Calculations on GaIn₂N₃ in Immm with PET-OMat-S+D3(BJ) (machine-learned potential) yield a ΔHf of 0.07 eV/atom.
Calculations on Ag₂BaS₂ in P3̄m1 with r2SCAN meta-GGA (remark: doubtful: it includes the strain energy of another functional's geometry) yield a ΔHf of -1.05 eV/atom.
Calculations on Cd₂CaP₂ in P3̄m1 with PET-OMat-S (machine-learned potential) yield a ΔHf of -0.58 eV/atom.
Calculations on ZrAlCSi in P4/mmm with DFT (PBEsol) yield a ΔHf of 0.24 eV/atom.
Calculations on Al₂RuCo in P4/mmm ((2,2) superlattice) with DFT (PBE) (remark: doubtful: it includes the strain energy of another functional's geometry) yield a ΔHf of -0.58 eV/atom.
With DFT-LDA, we obtain for SnAuLi₂ in F4̄3m a ΔHf of -0.60 eV/atom.
With DFT (PBEsol), we obtain for CuGeP2 in I-42d a ΔHf of -0.05 eV/atom.
With DFT (PBEsol), we obtain for AgCuAl2 in P-6m2 a ΔHf of -0.10 eV/atom.